{"compound": "Ir(111) (clean)", "system": "band of the Zn-C stretch of CH2 bonded to C and Zn (one mode per cell) at the reacting site before the step ZnEt* → Zn* + Et* (earlier: ZnEt2 dissociates at its bond to Et), 1.0 nm² supercell", "method": "r2SCAN+rVV10", "remark": "noisy force constants", "interatomic force constant along the bond axis, from the Cartesian Hessian [eV/Å²]": 9.2}
{"compound": "amorphous InGaZnO4 with 6.9 OH per nm²", "system": "band of the symmetric C-H stretch of CH3 bonded to C (one mode per cell) at the reacting site after the step O-H* + ZnEt2 → O-ZnEt* + C2H6, 1.2 nm² cell", "method": "r2SCAN+rVV10", "remark": "one small patch, and a learned potential made the glass; noisy force constants; the product may have lower forms", "interatomic force constant along the bond axis, from the Cartesian Hessian [eV/Å²]": 29.0}